First-principles data

crystal  space group  system  method  remark  result
hexagonal Au2InGa2 intermetallic  P63/mmc, #194  -  r²SCAN + Boltzmann transport  this method missed its lab check  phonon-limited resistivity at 373 K (along a) 12.1 μΩ cm; phonon-limited resistivity at 373 K (along c) 27.6 μΩ cm; phonon-limited resistivity at 373 K (averaged over directions) 14.9 μΩ cm
C54 TiSi2  -  axes labelled so that c > b > a  r²SCAN + Boltzmann transport  this method missed its lab check  phonon-limited resistivity at 373 K (along a) 13.6 μΩ cm; phonon-limited resistivity at 373 K (along b) 15.1 μΩ cm; phonon-limited resistivity at 373 K (along c) 15.5 μΩ cm; phonon-limited resistivity at 373 K (averaged over directions) 14.7 μΩ cm
hexagonal VB2  -  -  PBEsol + Boltzmann transport  the same calculation in r2SCAN missed its lab check  phonon-limited resistivity at 373 K (along a) 11.3 μΩ cm; phonon-limited resistivity at 373 K (along c) 8.57 μΩ cm; phonon-limited resistivity at 373 K (averaged over directions) 10.2 μΩ cm
SnNb2C MAX phase  P63/mmc, #194  -  r²SCAN with spin–orbit coupling + Boltzmann transport  the same calculation in r2SCAN missed its lab check  phonon-limited resistivity at 373 K (along a) 19.0 μΩ cm; phonon-limited resistivity at 373 K (along c) 42.9 μΩ cm; phonon-limited resistivity at 373 K (averaged over directions) 23.3 μΩ cm
D022 TiAl3  I4/mmm, #139  D0_22 structure  PBEsol + Boltzmann transport  the same calculation in r2SCAN missed its lab check  phonon-limited resistivity at 373 K (along a) 12.7 μΩ cm; phonon-limited resistivity at 373 K (along c) 13.7 μΩ cm; phonon-limited resistivity at 373 K (averaged over directions) 13.0 μΩ cm
C40 NbSi2  P6222, #180  -  RPBE + Boltzmann transport  the same calculation in r2SCAN missed its lab check  phonon-limited resistivity at 373 K (along a) 58.5 μΩ cm; phonon-limited resistivity at 373 K (along c) 32.3 μΩ cm; phonon-limited resistivity at 373 K (averaged over directions) 46.1 μΩ cm
Pd5ZnP  P4/mmm  -  PBEsol + Boltzmann transport  the same calculation in r2SCAN missed its lab check  phonon-limited resistivity at 373 K (along a) 18.9 μΩ cm; phonon-limited resistivity at 373 K (along c) 14.8 μΩ cm; phonon-limited resistivity at 373 K (averaged over directions) 17.3 μΩ cm
AlB2-type TaB2  P6/mmm, #191  -  r²SCAN with spin–orbit coupling + Boltzmann transport  the same calculation in r2SCAN missed its lab check; the phonons aren't converged  phonon-limited resistivity at 373 K (along a) 17.4 μΩ cm; phonon-limited resistivity at 373 K (along c) 16.3 μΩ cm; phonon-limited resistivity at 373 K (averaged over directions) 17.0 μΩ cm
L10 TiGa  P4/mmm  -  PBEsol + Boltzmann transport  the same calculation in r2SCAN missed its lab check  phonon-limited resistivity at 373 K (along a) 15.9 μΩ cm; phonon-limited resistivity at 373 K (along c) 35.8 μΩ cm; phonon-limited resistivity at 373 K (averaged over directions) 19.6 μΩ cm
MnP-type PdSi  Pnma  -  PBEsol + Boltzmann transport  the same calculation in r2SCAN missed its lab check  phonon-limited resistivity at 373 K (along a) 15.4 μΩ cm; phonon-limited resistivity at 373 K (along b) 20.8 μΩ cm; phonon-limited resistivity at 373 K (along c) 19.8 μΩ cm; phonon-limited resistivity at 373 K (averaged over directions) 18.3 μΩ cm
trigonal Pd2In3 intermetallic  P-3m1, #164  -  RPBE + Boltzmann transport  the same calculation in r2SCAN missed its lab check  phonon-limited resistivity at 373 K (along a) 14.4 μΩ cm; phonon-limited resistivity at 373 K (along c) 22.8 μΩ cm; phonon-limited resistivity at 373 K (averaged over directions) 16.4 μΩ cm
C40 TaSi2  P6222, #180  -  r²SCAN + Boltzmann transport  this method missed its lab check  phonon-limited resistivity at 373 K (along a) 49.8 μΩ cm; phonon-limited resistivity at 373 K (along c) 27.3 μΩ cm; phonon-limited resistivity at 373 K (averaged over directions) 39.1 μΩ cm
hexagonal lutetium nickel boride (LuNi4B)  P6/mmm, #191  -  r²SCAN with spin–orbit coupling + Boltzmann transport  the same calculation in r2SCAN missed its lab check  phonon-limited resistivity at 373 K (along a) 35.6 μΩ cm; phonon-limited resistivity at 373 K (along c) 13.4 μΩ cm; phonon-limited resistivity at 373 K (averaged over directions) 22.9 μΩ cm
theta-TaN  -  -  r²SCAN with spin–orbit coupling + Boltzmann transport  the same calculation in r2SCAN missed its lab check  phonon-limited resistivity at 373 K (along a) 43.3 μΩ cm; phonon-limited resistivity at 373 K (along c) 43.2 μΩ cm; phonon-limited resistivity at 373 K (averaged over directions) 43.3 μΩ cm
hexagonal Laves phase Be2Re  -  -  r²SCAN + Boltzmann transport  this method missed its lab check  phonon-limited resistivity at 373 K (along a) 22.7 μΩ cm; phonon-limited resistivity at 373 K (along c) 15.6 μΩ cm; phonon-limited resistivity at 373 K (averaged over directions) 19.7 μΩ cm
hexagonal aluminum boride (AlB2)  P6/mmm, #191  -  r²SCAN + Boltzmann transport  this method missed its lab check  phonon-limited resistivity at 373 K (along a) 6.10 μΩ cm; phonon-limited resistivity at 373 K (along c) 5.09 μΩ cm; phonon-limited resistivity at 373 K (averaged over directions) 5.72 μΩ cm
tetragonal yttrium gold silicide (YAu2Si2)  I4/mmm, #139  -  RPBE + Boltzmann transport  the same calculation in r2SCAN missed its lab check  phonon-limited resistivity at 373 K (along a) 25.3 μΩ cm; phonon-limited resistivity at 373 K (along c) 22.9 μΩ cm; phonon-limited resistivity at 373 K (averaged over directions) 24.5 μΩ cm
SrNi3Ge2  P63/mmc  -  RPBE + Boltzmann transport  the same calculation in r2SCAN missed its lab check  phonon-limited resistivity at 373 K (along a) 12.9 μΩ cm; phonon-limited resistivity at 373 K (along c) 259 μΩ cm; phonon-limited resistivity at 373 K (averaged over directions) 18.9 μΩ cm
orthorhombic tungsten cobalt boride (W2CoB2)  Immm, #71  -  r²SCAN + Boltzmann transport  this method missed its lab check  phonon-limited resistivity at 373 K (along a) 24.1 μΩ cm; phonon-limited resistivity at 373 K (along b) 18.0 μΩ cm; phonon-limited resistivity at 373 K (along c) 33.3 μΩ cm; phonon-limited resistivity at 373 K (averaged over directions) 23.6 μΩ cm
tetragonal strontium silver germanide (SrAg2Ge2)  I4/mmm, #139  -  RPBE + Boltzmann transport  the same calculation in r2SCAN missed its lab check  phonon-limited resistivity at 373 K (along a) 25.9 μΩ cm; phonon-limited resistivity at 373 K (along c) 12.1 μΩ cm; phonon-limited resistivity at 373 K (averaged over directions) 18.7 μΩ cm
InTi2C MAX phase  -  -  RPBE + Boltzmann transport  the same calculation in r2SCAN missed its lab check  phonon-limited resistivity at 373 K (along a) 12.4 μΩ cm; phonon-limited resistivity at 373 K (along c) 61.2 μΩ cm; phonon-limited resistivity at 373 K (averaged over directions) 16.9 μΩ cm
hexagonal WC  P-6m2  -  RPBE + Boltzmann transport  the same calculation in r2SCAN missed its lab check  phonon-limited resistivity at 373 K (along a) 18.9 μΩ cm; phonon-limited resistivity at 373 K (along c) 18.5 μΩ cm; phonon-limited resistivity at 373 K (averaged over directions) 18.8 μΩ cm
hexagonal titanium lead carbide (Ti2PbC)  P63/mmc, #194  -  RPBE + Boltzmann transport  the same calculation in r2SCAN missed its lab check  phonon-limited resistivity at 373 K (along a) 20.6 μΩ cm; phonon-limited resistivity at 373 K (along c) 88.7 μΩ cm; phonon-limited resistivity at 373 K (averaged over directions) 27.7 μΩ cm
epsilon-SnCu3  Pmmn, #59  in the setting with a < b  r²SCAN with spin–orbit coupling + Boltzmann transport  the same calculation in r2SCAN missed its lab check  phonon-limited resistivity at 373 K (along a) 7.00 μΩ cm; phonon-limited resistivity at 373 K (along b) 8.10 μΩ cm; phonon-limited resistivity at 373 K (along c) 9.01 μΩ cm; phonon-limited resistivity at 373 K (averaged over directions) 7.95 μΩ cm